Calculated properties

Ba₂HfP₂N₆ in R3̄m
functional: r²SCAN
CBM effective mass: 0.65 m_e

Fr₄CaMg₃F₁₂ in R3̄m
functional: r²SCAN
CBM effective mass: 0.40 m_e

La2CdRhO6 in P21/c
functional: r²SCAN
CBM effective mass: 7.20 m_e

K2Ag2TiTe4 in C222
functional: r²SCAN+rVV10
CBM effective mass: 0.96 m_e